DFT results

Crystal	Space group	Case	Theory	Result
CoPt5Zn4	P4/mmm	-	PBEsol	elastic constant C44 95.18 GPa; Poisson's ratio (Hill average) 0.332; longitudinal speed of sound in a polycrystal 4.518 km/s; transverse speed of sound in a polycrystal 2.268 km/s; elastic Debye temperature 315.9 K
Mn2N (dimanganese nitride)	Pbcn	magnetic ordering: ferromagnetic	optB88-vdW	theoretical band gap 0.00 eV
Ti2Cu3	P4/nmm	-	HSE06	net magnetic moment 0.10 μB per atom
Ti2Te3	R-3	-	MS-B86bl	density of states within about 0.2 eV of the Fermi level 0.603 states/eV per atom